compound  space group  system  method  remark  surface energy σ [J/m2]
RuAsSe  P21/c  (010) surface, 9.1 Å film  revTPSS  doubtful: it includes the strain energy of another functional's geometry  1.24
MgBi2O4  C2/m  (010) surface, 8.4 Å film  PBEsol  -  0.90
Sc2Rh6B  Fm-3m, no. 225  (111) slab, slab thickness = 4.6 Å  HSEsol  doubtful: it includes the strain energy of another functional's geometry  2.44
ordered Ta0.8Nb0.2  I4/m, no. 87  (001) slab, slab thickness = 9.8 Å  r²SCAN  -  2.63